{"compound": "PSOF7", "space_group": "P1", "method": "r²SCAN+D4", "enthalpy of formation [eV/atom]": -2.32}
{"compound": "Li3LaAs2", "space_group": "C2/m", "system": "no spin", "method": "DFT-PBE", "enthalpy of formation [eV/atom]": -0.93}
{"compound": "GdMg4CuAg4", "space_group": "P4/m", "method": "DFT-r2SCAN", "enthalpy of formation [eV/atom]": -0.15}
{"compound": "triclinic TiTaWO₆", "space_group": "P1", "method": "r²SCAN+U", "enthalpy of formation [eV/atom]": -2.77}
{"compound": "tetragonal Sr₄Fe₃CrO₈", "space_group": "P4/mmm", "method": "DFT-r2SCAN", "enthalpy of formation [eV/atom]": -2.31}
{"compound": "cubic NaSr₂Cd", "space_group": "Fm3̄m", "method": "DFT-r2SCAN", "enthalpy of formation [eV/atom]": -0.12}
{"compound": "high-temperature BaGeO₃", "method": "DFT-HSE06", "enthalpy of formation [eV/atom]": -2.36}
{"compound": "rhombohedral CsI", "space_group": "R3̄", "lab value": "CsI (Pm-3m): formation enthalpy = -346.6 kJ/mol (298 K)", "method": "DFT-PBE", "enthalpy of formation [eV/atom]": -1.47}
{"compound": "tetragonal EuFe₂P₂", "space_group": "I4/mmm", "method": "DFT-PBE", "enthalpy of formation [eV/atom]": -0.93}
{"compound": "tetragonal Na₅Ag₂Cl₇", "space_group": "I4/mmm", "method": "r²SCAN+rVV10", "enthalpy of formation [eV/atom]": -1.72}
{"compound": "GaVO4", "space_group": "C2/m", "method": "DFT-r2SCAN", "enthalpy of formation [eV/atom]": -2.31}
{"compound": "rhombohedral Sr₂MgPoO₆", "space_group": "R3", "method": "DFT-r2SCAN", "enthalpy of formation [eV/atom]": -2.21}
{"compound": "tetragonal NaV₂F₆", "space_group": "P4₂/mnm", "method": "DFT-r2SCAN", "enthalpy of formation [eV/atom]": -3.19}
{"compound": "LaIrAs2", "space_group": "Pnma", "method": "DFT-r2SCAN", "enthalpy of formation [eV/atom]": -0.98}
{"compound": "orthorhombic BaCa₃Cu", "space_group": "Cmcm", "method": "DFT-PBE", "enthalpy of formation [eV/atom]": -0.05}
{"compound": "tetragonal CrRh", "space_group": "P4/mmm", "method": "DFT-r2SCAN", "enthalpy of formation [eV/atom]": -0.15}